First-principles data

When gaseous TiCpMe2 (name: (cyclopentadienyl)dimethyltitanium) is calculated with ωB97M-V//ωB97X-D3(BJ), the Ti 3d character of the vertically ionized orbital is 82 %, the Ti 4s character of the vertically ionized orbital is 8 %, the C 2p character of the vertically ionized orbital is 6 % and the hole-orbital RMS radius (vertical ionisation) is 1.2 Å.
We ran ωB97M-V//ωB97X-D3(BJ) on gaseous TiCl2(OEt) (name: dichloro(ethoxo)titanium) and found that its Ti 3d character of the vertically ionized orbital is 79 %, its Ti 4s character of the vertically ionized orbital is 12 %, its weight of the vertical-ionisation hole orbital outside the span of the occupied free-atom shells is 6 % and its hole-orbital RMS radius (vertical ionisation) is 1.2 Å.
When gaseous Ti(OH)3 (name: trihydroxotitanium) is calculated with ωB97M-V//ωB97X-D3(BJ), the Ti 3d character of the vertically ionized orbital is 76 %, the Ti 4s character of the vertically ionized orbital is 16 %, the weight of the vertical-ionisation hole orbital outside the span of the occupied free-atom shells is 5 % and the hole-orbital RMS radius (vertical ionisation) is 1.2 Å.
We ran ωB97M-V//ωB97X-D3(BJ) on gaseous TiOBr (name: bromooxotitanium) and found that its Ti 3d character of the vertically ionized orbital is 88 %, its Br 4p character of the vertically ionized orbital is 4 %, its weight of the vertical-ionisation hole orbital outside the span of the occupied free-atom shells is 6 % and its hole-orbital RMS radius (vertical ionisation) is 1.1 Å.
When gaseous TiF3(NH3) (name: amminetrifluorotitanium) is calculated with ωB97M-V//ωB97X-D3(BJ), the Ti 3d character of the vertically ionized orbital is 78 %, the F 2p character of the vertically ionized orbital is 11 %, the weight of the vertical-ionisation hole orbital outside the span of the occupied free-atom shells is 9 % and the hole-orbital RMS radius (vertical ionisation) is 1.1 Å.
When gaseous Ti(OEt) (name: ethoxotitanium) is calculated with ωB97M-V//ωB97X-D3(BJ) (remark: a ground state's spin is unsure), the Ti 3d character of the vertically ionized orbital is 81 %, the Ti 4s character of the vertically ionized orbital is 9 %, the weight of the vertical-ionisation hole orbital outside the span of the occupied free-atom shells is 7 % and the hole-orbital RMS radius (vertical ionisation) is 1.2 Å.
When gaseous TiCl(OH) (name: chloro(hydroxo)titanium) is calculated with ωB97M-V//ωB97X-D3(BJ), the Ti 3d character of the vertically ionized orbital is 53 %, the Ti 4s character of the vertically ionized orbital is 42 % and the hole-orbital RMS radius (vertical ionisation) is 1.5 Å.
We ran ωB97M-V//ωB97X-D3(BJ) on gaseous Ti(NH2)2(NMe2) (name: diamido(dimethylamido)titanium) and found that its Ti 3d character of the vertically ionized orbital is 78 %, its Ti 4s character of the vertically ionized orbital is 16 % and its hole-orbital RMS radius (vertical ionisation) is 1.2 Å.